Calculated properties

With rev-vdW-DF2, we obtain for RuH2(PF3)(ads) on RuAl(110) with Al/Ru termination (remark: a ligand is bound by another atom than usual; some starts fell apart, so it may be short-lived) a Bader charge on the adsorbate (net) of -0.73 e, a work function shift on adsorption at 1 adsorbate per 1.01 nm² of 0.06 eV and a highest unscaled harmonic adsorbate frequency ω_max of 1471 1/cm. With rev-vdW-DF2, we obtain for CH3 adsorbed on Al-terminated γ-TiAl(110) precovered with 4.4 Al(CH3) per nm² (surface cell area 1.37 nm²) a Bader charge on the adsorbate (net) of -0.75 e, a work function change upon adsorption, ΔΦ of 0.10 eV and a highest unscaled harmonic adsorbate frequency ω_max of 3008 1/cm. Calculations on the Al(CH3) adsorbate on the aluminum-terminated (110) face of Al3Ta already covered by 17.2 additional aluminum atoms per square nanometer (surface cell area 1.4 nm²) with rev-vdW-DF2 yield a Bader charge on the adsorbate (net) of 0.06 e, a work function change upon adsorption, ΔΦ of -0.07 eV and a highest unscaled harmonic adsorbate frequency ω_max of 3018 1/cm. Calculations on SiH2CH3/Mo3Si(110) (Si termination, PF3 precoverage 3.7 nm⁻²) (surface cell area 1.35 nm²) with rev-vdW-DF2 (remark: the layer rearranges into a higher form than its reference, and a lower one may exist) yield a Bader charge on the adsorbate (net) of -0.13 e, a work function change upon adsorption, ΔΦ of -0.43 eV and a highest unscaled harmonic adsorbate frequency ω_max of 3046 1/cm. Calculations on MeOH adsorbed on GaAs(110), with one OH on each top Ga and one H on each top As (adsorbed without dissociation, 0.74/nm²) with r²SCAN+rVV10 (remark: the surface is metastable, as it has a lower form) yield a Bader charge on the adsorbate (net, positive for electron loss) of 0.00 e and an adsorption-induced vacuum level shift of -0.07 eV. With rev-vdW-DF2, we obtain for Hf(NH3)Cl(ads) on HfN(100) with Hf/N termination a Bader charge on the adsorbate (net) of 0.07 e, a work function shift on adsorption at 1 adsorbate per 1.03 nm² of -0.66 eV and a highest unscaled harmonic adsorbate frequency ω_max of 3403 1/cm. With r²SCAN+rVV10, we obtain for acetylacetone (enol) adsorbed on TiN(111), with a full layer of F in the places of the next N (adsorbed without dissociation, 1.08/nm²) (remark: an idealized termination) a Bader charge on the adsorbate (net, positive for electron loss) of 0.03 e and an adsorption-induced work function change of -0.31 eV. Calculations on SiH2Cl* on Si-terminated tetragonal WSi2(112) with F* preadsorbed at 12.1 nm⁻² (surface cell area 1.24 nm²) with rev-vdW-DF2 (remark: the surface itself rearranges; the layer rearranges into a higher form than its reference, and a lower one may exist; the layer has a lower arrangement that the search missed; the search may have missed a lower arrangement of the layer; may include a further rebuilding of the surface) yield a Bader charge on the adsorbate (net) of 0.19 e, a work function change upon adsorption, ΔΦ of -0.39 eV and a highest unscaled harmonic adsorbate frequency ω_max of 2205 1/cm.